DFT results

| compound | system | method | remark | result |
|---|---|---|---|---|
| reduced-density amorphous InGaZnO4 (ρ = 5.53 g cm⁻³) | O atom (bonded to 1 In, 1 Ga and 2 Zn; 3.98 Å from the defect) at interstitial H (charge +1; as a hydroxyl; nearest metals Zn at 2.3 Å, Ga at 2.4 Å, Zn at 2.8 Å, Zn at 2.9 Å and Zn at 3.1 Å) | HSE06 on r²SCAN geometries | such values missed their lab check; a learned potential made the glass; the sign means little, as η is near 1 | ¹⁷O C_Q -2.63 MHz |
| non-crystalline In-Ga oxide of metal composition In:Ga = 3:1 | O atom (bonded to 3 In and 1 Ga; 3.06 Å from the defect) at an O vacancy holding two H (charge +2; as one H on metal and a hydroxyl; the missing O was bonded to 1 In and 2 Ga; nearest metals Ga at 1.7 Å, Ga at 2.2 Å, In at 2.4 Å, In at 3.2 Å and Ga at 3.4 Å) | DFT-r2SCAN | such values missed their lab check; a learned potential made the glass; includes a lasting rearrangement of the glass | ¹⁷O C_Q 1.22 MHz; asymmetry parameter η of the electric field gradient tensor 0.74 |
| amorphous multicomponent oxide with In, Ga and Zn cations in a mole ratio of 5:1:3 | O atom (bonded to 2 In and 2 Zn; 3.32 Å from the defect) at an O vacancy (charge +2; the missing O was bonded to 2 In and 1 Zn; nearest metals Zn at 2.0 Å, In at 2.4 Å, In at 2.5 Å, In at 3.4 Å and In at 3.5 Å) | DFT-r2SCAN | such values missed their lab check; a learned potential made the glass | ¹⁷O C_Q -2.33 MHz; asymmetry parameter η of the electric field gradient tensor 0.62 |
| amorphous In-Ga-Zn oxide (In:Ga:Zn = 1:3:2) | O atom (bonded to 2 Ga and 1 Zn; 3.72 Å from the defect) at interstitial H (charge -1; as a hydroxyl; nearest metals Ga at 2.4 Å, Zn at 2.6 Å, In at 3.0 Å, Ga at 3.1 Å and Zn at 3.3 Å) | LAK on r²SCAN geometries | such values missed their lab check; a learned potential made the glass; metals trap two of the electrons, and in HSE06 such forms are almost never as stable as charge +1; includes a lasting rearrangement of the glass | ¹⁷O C_Q 3.82 MHz |
| amorphous multicomponent oxide with In, Ga and Zn cations in a mole ratio of 4:1:1 | O atom (bonded to 3 In; 3.81 Å from the defect) at an O vacancy holding one H (charge +1; as H on metal; the missing O was bonded to 4 In; nearest metals In at 2.0 Å, In at 2.1 Å, In at 2.2 Å, In at 2.8 Å and In at 3.7 Å) | LAK on r²SCAN geometries | such values missed their lab check; a learned potential made the glass | ¹⁷O C_Q 4.29 MHz |
| non-crystalline In-Ga oxide of metal composition In:Ga = 1:5 | O atom (bonded to 3 Ga; 2.63 Å from the defect) at an O vacancy holding one H (charge -1; as H on metal; the missing O was bonded to 3 Ga; nearest metals Ga at 1.6 Å, In at 1.8 Å, Ga at 2.1 Å, Ga at 3.1 Å and Ga at 3.4 Å) | HSE06 on r²SCAN geometries | such values missed their lab check; a learned potential made the glass; metals trap two of the electrons, and in HSE06 such forms are almost never as stable as charge +1 | ¹⁷O C_Q 6.04 MHz |
| amorphous multicomponent oxide with In, Ga and Zn cations in a mole ratio of 1:1:4 | O atom (bonded to 1 In, 1 Ga and 2 Zn at 1.84 to 2.38 Å) (the higher in coupling of 2 such), defect-free, melt-quenched sample 2 | DFT-r2SCAN | such values missed their lab check; a learned potential made the glass | ¹⁷O C_Q 3.48 MHz; asymmetry parameter η of the electric field gradient tensor 0.16 |
| amorphous multicomponent oxide with In, Ga and Zn cations in a mole ratio of 5:1:6 | O atom (bonded to 3 In and 1 Zn at 2.06 to 2.32 Å), defect-free, melt-quenched sample 4 | HSE06 on r²SCAN geometries | such values missed their lab check; a learned potential made the glass | ¹⁷O C_Q -3.30 MHz |
| amorphous multicomponent oxide with In, Ga and Zn cations in a mole ratio of 1:2:1 | O atom (bonded to 1 In and 3 Ga; to 2 In and 2 Ga without the defect; 2.12 Å from the defect) at an O vacancy (charge 0; the missing O was bonded to 1 In and 2 Ga; nearest metals In at 1.6 Å, Ga at 1.7 Å, Ga at 2.1 Å, Ga at 3.5 Å and Ga at 3.7 Å) | DFT-r2SCAN | such values missed their lab check; a learned potential made the glass | ¹⁷O C_Q 2.60 MHz; asymmetry parameter η of the electric field gradient tensor 0.58 |
| amorphous multicomponent oxide with In, Ga and Zn cations in a mole ratio of 1:3:6 | O atom (bonded to 2 Ga and 2 Zn at 1.89 to 2.15 Å), defect-free, melt-quenched sample 1 | r²SCAN with semicore states | such values missed their lab check; a learned potential made the glass | ¹⁷O C_Q -2.05 MHz |
| amorphous In-Ga-Zn oxide (In:Ga:Zn = 2:1:1) | O atom (bonded to 1 In, 1 Ga and 1 Zn; 3.54 Å from the defect) at interstitial H (charge +1; as a hydroxyl; nearest metals Zn at 2.4 Å, Ga at 2.5 Å, In at 2.6 Å, In at 2.7 Å and In at 2.7 Å) | DFT-r2SCAN | such values missed their lab check; a learned potential made the glass | ¹⁷O C_Q 6.41 MHz; asymmetry parameter η of the electric field gradient tensor 0.27 |
| amorphous In-Zn oxide (In:Zn = 1:5) | O atom (bonded to 1 In and 3 Zn; 3.65 Å from the defect) at interstitial H (charge -1; as a hydroxyl; nearest metals In at 2.3 Å, Zn at 2.4 Å, Zn at 2.5 Å, Zn at 2.5 Å and Zn at 2.6 Å) | DFT-r2SCAN | such values missed their lab check; a learned potential made the glass; metals trap two of the electrons, and in HSE06 such forms are almost never as stable as charge +1 | ¹⁷O C_Q -2.45 MHz; asymmetry parameter η of the electric field gradient tensor 0.78 |
| amorphous multicomponent oxide with In, Ga and Zn cations in a mole ratio of 2:3:1 | O atom (bonded to 1 In, 1 Ga and 1 Zn at 1.85 to 2.07 Å), defect-free, melt-quenched sample 2 | r²SCAN with semicore states | such values missed their lab check; a learned potential made the glass | ¹⁷O C_Q 6.50 MHz |
| amorphous multicomponent oxide with In, Ga and Zn cations in a mole ratio of 3:1:1 | O atom (bonded to 2 In and 2 Zn; to 3 In and 1 Zn without the defect; 3.66 Å from the defect) at an O vacancy (charge 0; the missing O was bonded to 4 In; nearest metals In at 1.9 Å, In at 2.0 Å, In at 2.6 Å, In at 2.6 Å and In at 3.6 Å) | LAK on r²SCAN geometries | such values missed their lab check; a learned potential made the glass | ¹⁷O C_Q -2.21 MHz |
| amorphous In-Ga-Zn oxide (In:Ga:Zn = 4:2:3) | O atom (bonded to 1 In, 1 Ga and 1 Zn; 2.92 Å from the defect) at an O vacancy holding one H (charge -1; as H on metal; the missing O was bonded to 1 In, 1 Ga and 2 Zn; nearest metals Ga at 1.7 Å, Zn at 2.1 Å, In at 2.5 Å, Zn at 2.9 Å and Zn at 3.5 Å) | LAK on r²SCAN geometries | such values missed their lab check; a learned potential made the glass; it may ionize in a larger cell; metals trap two of the electrons, and in HSE06 such forms are almost never as stable as charge +1 | ¹⁷O C_Q 4.55 MHz |